bixbyite In2O3 (Ia-3), Ca on In's site, charge 0, spin 1/2, on the In site with 6 O at a mean 2.18 Å, about C1 symmetry, nucleus: In with 6 O at 2.13 to 2.20 Å, 2.16 Å from the atom with the most spin
functional: HSE06 hybrid DFT
remark: a lower, rearranged state exists; the isotropic part lacks core polarization
¹¹⁵In isotropic hyperfine constant: -140 MHz
axial hyperfine parameter b for indium-115 (with A∥ = a + 2b): -3.34 MHz

InGaZnO$_4$ (P2/m), Va$_{Zn}$ defect, Ga and Zn ordered in rows, charge +1, spin 1/2, about C1 symmetry, nucleus: In with 6 O at 2.15 to 2.25 Å, 3.97 Å from the atom with the most spin
functional: HSE06 hybrid DFT
remark: the state is in doubt; the isotropic part lacks core polarization
¹¹⁵In isotropic hyperfine constant: -4.49 MHz
axial hyperfine parameter b for indium-115 (with A∥ = a + 2b): 0.27 MHz

zinc-blende InP, Va$_{P}$–Va$_{In}$ pair, charge -1, spin 1/2, about C3v symmetry, nucleus: In with 4 P at 2.55 to 2.58 Å, 4.06 Å from the atom with the most spin, mean of 3 alike
functional: HSE06 hybrid DFT
remark: this charge is never the stable one; the isotropic part lacks core polarization
¹¹⁵In isotropic hyperfine constant: 53.1 MHz
axial hyperfine parameter b for indium-115 (with A∥ = a + 2b): 3.63 MHz